Simulation summary

[r2SCAN] Si2O3Br2 in I41: mean atomic volume = 21.9 Å³ per atom